{"formula": "AuCo3Sb12", "sg": "R-3", "xc": "HSE06 with spin-orbit coupling", "bandgap calculated using HSE06 with SOC [eV]": 0.00, "E_inv (HSE06, negative for inverted bands) [eV]": -0.02}
{"formula": "CuKSe2", "sg": "Pnma", "xc": "HSE06 with spin-orbit coupling", "bandgap calculated using HSE06 with SOC [eV]": 0.00, "E_inv (HSE06, negative for inverted bands) [eV]": -0.30, "topological gap (HSE06) [eV]": 0.00}